Calculated properties

thermal ALD of W on W(110) from W(C6H6)2, then HCOOH, doses: 10 Pa for 2 s then 100 Pa for 10 s, with 5 s purges by a mean-field microkinetic model on r²SCAN+rVV10//rev-vdW-DF2 (worse than guessing on published processes) (remark: this model missed its lab check; the model has no sink for the precursor's carbon, so any that stays limits growth; saturation is unsure, as dense layers rebuild the surface; no growth of W, with solid C favoured; that may be false, as this functional puts deposition too far uphill; a gap in growth may be false, as a full layer can jam in the model) => net GPC (W, 300 °C) 0.00 atoms/nm², net GPC (W, 400 °C) 0.00 atoms/nm²